First-principles data

monoclinic Ag2Ga2Se3S (C2), point defect Si(Ga), in the growth that favours it most
functional: r2SCAN with HSE06 band edges
defect formation energy with EF halfway between the VBM and CBM: 0.57 eV

monoclinic Sr3Al2P4 (C2/c), point defect Pr(Sr), site 4e at 0 0.1 0.25, in the growth that favours it most
functional: r2SCAN with HSE06 band edges
remark: further charges may be stable
defect formation energy with EF halfway between the VBM and CBM: 0.26 eV

K2GeF6 (P-3m1), S on F's site, in the growth that favours it most
functional: r2SCAN with HSE06 band edges
remark: further charges may be stable
defect formation energy with EF halfway between the VBM and CBM: 2.47 eV

orthorhombic RbNdMo2O8 (Pbcn), point defect Nd(Mo), in the growth that favours it most
functional: r2SCAN with HSE06 band edges
defect formation energy with EF halfway between the VBM and CBM: 4.14 eV